GaAlInP3 [P3m1], (11-20) surface, 4.0 Å film; r²SCAN+D3(BJ)-ATM; surface energy: 0.8 J m-2
SnGeO4 [P21/c], (001) surface, 10.2 Å film; rigid-ion Morse (force field); surface energy: 1.9 J m-2
CsGaS2-mC16 [C2/c], (001) facet, 8.3 Å film; MACE-MPA-0+D3(BJ) (machine-learned potential); surface energy: 0.5 J m-2
Si3C2Ge [Imm2], (100) facet, 6.5 Å film; DFT (r2SCAN) (remark: doubtful: it includes the strain energy of another functional's geometry); surface energy: 1.5 J m-2
Li9Al4 [P-1], (100) facet, 4.3 Å film; DFT (PBE); surface energy: 0.8 J m-2
WP [I41md], (100) surface, 6.4 Å film; DFT (r2SCAN) (remark: doubtful: it includes the strain energy of another functional's geometry); surface energy: 2.4 J m-2
hexagonal Ti3Sn, (0001) facet, 7.0 Å film; DFT (PBEsol); surface energy: 1.8 J m-2
Pb6S5Se [C2/m], (100) facet, 6.4 Å film; MACE-MPA-0 (machine-learned potential); surface energy: 0.5 J m-2
Ti2NO [R-3m], (11-20) facet, 9.0 Å film; BLYP (remark: doubtful: it includes the strain energy of another functional's geometry); surface energy: 1.9 J m-2
Mg2SiO4 [Pbam], (010) facet, 13.2 Å film; DFT (PBEsol); surface energy: 1.7 J m-2
Al3Ni2 [R-3m], (10-11) facet, 9.5 Å film; DFT (PBE) (remark: doubtful: it includes the strain energy of another functional's geometry); surface energy: 1.4 J m-2
TaNbC2 [P-6m2], (11-20) facet, 5.5 Å film; DFT (PBEsol); surface energy: 2.3 J m-2